DFT results

## (101)-oriented α-cristobalite SiO2 with single ≡Si–OH groups at a surface concentration of 4.9 nm⁻², reaction Mo(CO)6 → Mo(CO)5* + CO, 1.63 nm² cell
rev-vdW-DF2//r2SCAN+rVV10 results
remark: not checked against measurements
reaction energy with the products still adsorbed, referenced to the separated reactants: 0.40 eV
reaction energy between isolated reactants and isolated products: 0.55 eV
reaction energy for desorption of the gaseous product: 0.16 eV

## hydroxylated monoclinic HfO2(-111) slab with a terminal OH density of 2.3 nm⁻² and a bridging OH density of 2.3 nm⁻², reaction Ru(tmm)(CO)3 → Ru(tmm)(CO)2* + CO (Ru(tmm)(CO)3 = tricarbonyl(trimethylenemethane)ruthenium), 1.31 nm² cell
r2SCAN+rVV10 results
product-state length of the newly formed Ru–O bond: 2.24 Å

## Ru (0001), bare, bis(ethylcyclopentadienyl)ruthenium adsorbed on a full inhibitor layer of p-toluidine (bound by toluidine → C7H8N* + ½ H2; 1.9 per nm²), less one molecule per cell,, 1.57 nm² cell
rev-vdW-DF2//r2SCAN+rVV10 results
remark: not checked against measurements
non-dissociative adsorption energy (negative if bound): -1.95 eV

## Cu (111), bare, reaction [C4H2S]H* + RuO4 → [C4H2S]ORuO2(OH)* at a full inhibitor layer of thiophene (bound by thiophene → C4H3S* + ½ H2; 4.7 per nm²), 1.48 nm² cell
r2SCAN+rVV10 results
H–O distance between the reacting atoms in the transition state: 1.79 Å
C–O distance between the reacting atoms in the transition state: 1.75 Å
C–H distance between the reacting atoms in the transition state: 1.11 Å

## W (110), bare, tricarbonyl(cycloheptatriene)molybdenum adsorbed on a full inhibitor layer of pyridine (bound by pyridine → C5H4N* + ½ H2; 4.7 per nm²), 1.48 nm² cell
transition-state theory on rev-vdW-DF2//r2SCAN+rVV10 results
remark: not checked against measurements; with estimated vibrations
lg(k_des/s⁻¹), molecular desorption, T = 150 °C: 12.8

## clean TiN(100) surface, tricarbonyl(trimethylenemethane)ruthenium adsorbed on a full inhibitor layer of acetone (bound by acetone → C3H5O* + ½ H2; 3.4 per nm²), less one molecule per cell,, 1.78 nm² cell, gas at 10 Pa
transition-state theory on r2SCAN+rVV10 results
remark: not checked against measurements; with estimated vibrations
log10 of the fractional coverage of physisorbed or chemisorbed intact molecules in equilibrium with the gas at 250 °C, not counting reactions: -6.8